{"compound": "Co3NiAl6", "space_group": "#38", "system": "same cell size and shape as Ru3NiAl6", "method": "DFT (PBEsol)", "nearest-neighbor distance averaged over all atoms [angstrom]": 2.503, "mean distance d_avg of the 14 nearest atoms from the Co site [angstrom]": 2.746}
{"compound": "Ir (iridium)", "system": "shear strain of +1.5% between the [110] and [001] directions", "method": "r2SCAN meta-GGA", "nearest-neighbor distance averaged over all atoms [angstrom]": 2.710, "shortest Ir–X distance (X in the first shell) [angstrom]": 2.710, "first-shell Ir bond distance (max.) [angstrom]": 2.738}
{"compound": "ZrO2", "space_group": "Pca21", "system": "+4.5% shear strain between [010] and [100]", "method": "HSE06 hybrid DFT", "nearest-neighbor distance averaged over all atoms [angstrom]": 2.058, "shortest Zr–X distance (X in the first shell) [angstrom]": 2.021, "first-shell Zr bond distance (max.) [angstrom]": 2.302}
{"compound": "Au2Ag3", "space_group": "#166", "system": "same cell size and shape as Pt2Ag3", "method": "r2SCAN meta-GGA", "nearest-neighbor distance averaged over all atoms [angstrom]": 2.814, "mean distance d_avg of the 12 nearest atoms from the Au site [angstrom]": 2.847}
{"compound": "FeIr8", "space_group": "#139", "system": "+3% biaxial (001) strain at constant perpendicular cell length", "method": "r2SCAN meta-GGA", "nearest-neighbor distance averaged over all atoms [angstrom]": 2.742, "shortest Ir–X distance (X in the first shell) [angstrom]": 2.741, "first-shell Ir bond distance (max.) [angstrom]": 2.793}
{"compound": "Ga2SiSe", "space_group": "I-42d", "system": "+1.5% shear strain between [100] and [001]", "method": "HSE06 hybrid DFT", "nearest-neighbor distance averaged over all atoms [angstrom]": 2.424, "first-shell Ga bond distance (max.) [angstrom]": 2.566}
{"compound": "Ag5Mg3", "space_group": "#12", "system": "same cell size and shape as Ag5Ga3", "method": "r2SCAN meta-GGA", "nearest-neighbor distance averaged over all atoms [angstrom]": 2.822, "mean distance d_avg of the 12 nearest atoms from the Mg site [angstrom]": 2.879}
{"compound": "magnesium aluminum oxide spinel", "space_group": "#227", "system": "-1.5% biaxial (110) strain at constant perpendicular cell length", "method": "HSE06 hybrid DFT", "nearest-neighbor distance averaged over all atoms [angstrom]": 1.898, "shortest Al–X distance (X in the first shell) [angstrom]": 1.894, "first-shell Al bond distance (max.) [angstrom]": 1.904}
{"compound": "TaNbPdSe6", "space_group": "#8", "system": "same cell size and shape as TaNbPdS6", "method": "r²SCAN+rVV10", "nearest-neighbor distance averaged over all atoms [angstrom]": 2.491, "mean distance d_avg of the 3 nearest atoms from the Se site [angstrom]": 2.554}
{"compound": "V3As2", "space_group": "P4/m", "system": "-4.5% biaxial strain in the (110) plane, other dimensions held", "method": "DFT (PBEsol)", "nearest-neighbor distance averaged over all atoms [angstrom]": 2.379, "shortest As–X distance (X in the first shell) [angstrom]": 2.324, "first-shell As bond distance (max.) [angstrom]": 2.651}
{"compound": "V5Ru4Co", "space_group": "#123", "system": "-2.25% biaxial (001) strain at constant perpendicular cell length", "method": "r2SCAN meta-GGA", "nearest-neighbor distance averaged over all atoms [angstrom]": 2.528, "shortest Co–X distance (X in the first shell) [angstrom]": 2.480, "first-shell Co bond distance (max.) [angstrom]": 2.926}
{"compound": "Ba2Ca2Hg4BiSb3", "space_group": "#8", "system": "same cell size and shape as Ba2Ca2Au4BiSb3", "method": "DFT (PBEsol)", "nearest-neighbor distance averaged over all atoms [angstrom]": 2.927, "average first-shell bond length around the Hg site [angstrom]": 2.939}
{"compound": "MgC12", "system": "free-standing 2D crystal", "method": "r2SCAN meta-GGA", "nearest-neighbor distance averaged over all atoms [angstrom]": 1.504, "thickness t measured between outermost atomic centres [angstrom]": 3.723, "lattice parameter a [angstrom]": 4.312}
{"compound": "Pt2SnGeSe2", "space_group": "#4", "system": "-4.5% biaxial (001) strain at constant perpendicular cell length", "method": "HSE06 hybrid DFT", "nearest-neighbor distance averaged over all atoms [angstrom]": 2.450, "shortest Pt–X distance (X in the first shell) [angstrom]": 2.429, "first-shell Pt bond distance (max.) [angstrom]": 2.578}
{"compound": "Ta5Ag3", "space_group": "#12", "system": "+1.6% biaxial (010) strain at constant perpendicular cell length", "method": "r2SCAN meta-GGA", "nearest-neighbor distance averaged over all atoms [angstrom]": 2.726, "shortest Ta–X distance (X in the first shell) [angstrom]": 2.668, "first-shell Ta bond distance (max.) [angstrom]": 3.480}
{"compound": "MgCu5S5Se", "space_group": "#156", "system": "+1.5% biaxial (0001) strain at constant perpendicular cell length", "method": "r2SCAN meta-GGA", "nearest-neighbor distance averaged over all atoms [angstrom]": 2.285, "shortest Mg–X distance (X in the first shell) [angstrom]": 2.392, "first-shell Mg bond distance (max.) [angstrom]": 2.474}
{"compound": "C-type lutetium pyrosilicate", "system": "shear strain of +3.38% between the [001] and [010] directions", "method": "HSE06 hybrid DFT", "nearest-neighbor distance averaged over all atoms [angstrom]": 1.729, "shortest Si–X distance (X in the first shell) [angstrom]": 1.623, "first-shell Si bond distance (max.) [angstrom]": 1.634}
{"compound": "Fe3CoSi4", "space_group": "R3", "system": "+3.6% biaxial strain in the (0001) plane, other dimensions held", "method": "DFT (PBEsol)", "nearest-neighbor distance averaged over all atoms [angstrom]": 2.302, "shortest Fe–X distance (X in the first shell) [angstrom]": 2.315, "first-shell Fe bond distance (max.) [angstrom]": 2.803}
{"compound": "RuW3Ni2Ag2Al8", "space_group": "#69", "system": "same cell size and shape as RuW3Ni2Cu2Al8", "method": "r2SCAN meta-GGA", "nearest-neighbor distance averaged over all atoms [angstrom]": 2.513, "mean distance d_avg of the 14 nearest atoms from the Ag site [angstrom]": 2.806}
{"compound": "Fe4CoNi3", "space_group": "#99", "system": "+3% biaxial (100) strain at constant perpendicular cell length", "method": "DFT (PBEsol)", "nearest-neighbor distance averaged over all atoms [angstrom]": 2.437, "shortest Co–X distance (X in the first shell) [angstrom]": 2.437, "first-shell Co bond distance (max.) [angstrom]": 2.573}
{"compound": "Ba2SrIn3Ge3H3", "space_group": "#146", "system": "same cell size and shape as Ba2SrIn3Sn3H3", "method": "HSE06 hybrid DFT", "nearest-neighbor distance averaged over all atoms [angstrom]": 2.374, "mean distance d_avg of the 3 nearest atoms from the Ge site [angstrom]": 2.820}
{"compound": "MgCdY6Si4", "space_group": "#123", "system": "same cell size and shape as MgCdY6Al4", "method": "DFT (PBEsol)", "nearest-neighbor distance averaged over all atoms [angstrom]": 3.076, "mean distance d_avg of the 8 nearest atoms from the Si site [angstrom]": 3.069}
{"compound": "TaMoC2", "space_group": "#187", "system": "shear strain of +2.25% between the [0001] and [11-20] directions", "method": "r2SCAN meta-GGA", "nearest-neighbor distance averaged over all atoms [angstrom]": 2.197, "shortest Ta–X distance (X in the first shell) [angstrom]": 2.242, "first-shell Ta bond distance (max.) [angstrom]": 2.298}
{"compound": "La6GeTe3S2", "space_group": "#12", "system": "uniaxially strained by +2.4% along [010], zero transverse strain", "method": "r2SCAN meta-GGA", "nearest-neighbor distance averaged over all atoms [angstrom]": 3.069, "shortest La–X distance (X in the first shell) [angstrom]": 2.994, "first-shell La bond distance (max.) [angstrom]": 3.325}
{"compound": "MgHf2B6", "space_group": "#191", "system": "same cell size and shape as MgTi2B6", "method": "r2SCAN meta-GGA", "nearest-neighbor distance averaged over all atoms [angstrom]": 1.970, "mean distance d_avg of the 12 nearest atoms from the Hf site [angstrom]": 2.407}
{"compound": "FeInO4", "space_group": "#14", "system": "same cell size and shape as RuInO4", "method": "r2SCAN meta-GGA", "nearest-neighbor distance averaged over all atoms [angstrom]": 1.913, "mean distance d_avg of the 6 nearest atoms from the Fe site [angstrom]": 1.917}
{"compound": "Ni9BiSb2O3", "space_group": "P-3m1", "system": "+1.2% shear strain between [0001] and [1-100]", "method": "r2SCAN meta-GGA", "nearest-neighbor distance averaged over all atoms [angstrom]": 2.139, "shortest Sb–X distance (X in the first shell) [angstrom]": 2.749, "first-shell Sb bond distance (max.) [angstrom]": 2.821}
{"compound": "GdCuSTe", "space_group": "R-3m", "system": "+1% uniaxial strain along [0001], other dimensions held", "method": "DFT (PBEsol)", "nearest-neighbor distance averaged over all atoms [angstrom]": 2.650, "shortest S–X distance (X in the first shell) [angstrom]": 2.662, "first-shell S bond distance (max.) [angstrom]": 2.838}
{"compound": "TlAlPAs", "space_group": "#109", "system": "same cell size and shape as InAlPAs", "method": "r2SCAN meta-GGA", "nearest-neighbor distance averaged over all atoms [angstrom]": 2.541, "mean distance d_avg of the 5 nearest atoms from the Tl site [angstrom]": 2.720}
{"compound": "Y3TiAl2O9", "space_group": "#164", "system": "same cell size and shape as La3TiAl2O9", "method": "r2SCAN meta-GGA", "nearest-neighbor distance averaged over all atoms [angstrom]": 2.021, "mean distance d_avg of the 12 nearest atoms from the Y site [angstrom]": 2.718}
{"compound": "La3Zn2Hg4", "space_group": "#12", "system": "same cell size and shape as La3Zn2In4", "method": "DFT (PBEsol)", "nearest-neighbor distance averaged over all atoms [angstrom]": 2.885, "average first-shell bond length around the Hg site [angstrom]": 3.132}
{"compound": "Ta2Si5C7", "space_group": "#160", "system": "same cell size and shape as Ti2Si5C7", "method": "r2SCAN meta-GGA", "nearest-neighbor distance averaged over all atoms [angstrom]": 1.896, "mean distance d_avg of the 4 nearest atoms from the Ta site [angstrom]": 2.046}